Computed values

## CuSe2Zn in P3m1
DFT (r2SCAN) results
cell volume per atom: 21.4 A^3/atom

## OsRe8Ru in C2
DFT (r2SCAN) results
net magnetic moment μ: 0.00 μB per atom

## BMoO3 in R-3c
r2SCANh results
computed E_g^dir: 3.08 eV
density ρ: 5.16 g/cm3
formation energy ΔE_cp relative to the most competing phases: -20 meV/atom

## ZrTa2O7 in I-4m2
hybrid DFT (HSE06) results
computed E_g^dir: 4.56 eV

## Gd9NbO28Ti6 in Pm
DFT (r2SCAN) results
minimum optical phonon frequency at q = 0: 29 1/cm

## CsGeSe2 in C2/m, (110)-oriented surface
r2SCAN+rVV10 results
specific surface energy: 0.23 J/m²

## O7TiV2 in P21/c, temperature: 300
Boltzmann equation in the hybrid HSE06 results
mean phonon thermal conductivity at 300 K from Boltzmann transport with the HSE06 hybrid functional: 1.86 W/m·K
smallest eigenvalue of κ_lat (HSE06, phonon BTE, T = 300 K): 1.44 W/m·K
highest-to-lowest directional ratio of lattice thermal conductivity κ_l at 300 K obtained by solving the BTE with HSE06: 1.73
average phonon linewidth-to-frequency ratio at 300 K from the Boltzmann transport equation with HSE06: 4.34 %
off-diagonal share of the lattice thermal conductivity at 300 K in an HSE06 BTE calculation: 34.54 %

## As4BeGeSnZn in I-4
Kwant, on bands from HSE06 with spin-orbit coupling results
J_peak (forward tunnelling): 1.5 log₁₀ of A/cm²
zero-bias tunneling resistance: -3.4 log₁₀ of Ω cm²
tunneling current density at 0.3 V reverse bias: 4 log₁₀ of A/cm²

## Ag3CuSi2Te6 in P1, (100)-oriented surface
r2SCAN+rVV10 results
specific surface energy: 0.40 J/m²

## Cd2HgMgS4 in I-42m
r2SCAN+rVV10 results
elastic shear modulus: 16 GPa
Young's modulus E: 45 GPa

## TaTiW2 in Fm-3m
DFT (r2SCAN) results
formation energy per atom: 0.01 eV per atom

## Mg5Si3 in I4/mcm
DFT (PBEsol) results
density ρ: 2.23 g/cm3
formation energy ΔE_cp relative to the most competing phases: 67 meV/atom
DOS at the Fermi level: 0.39 per eV per atom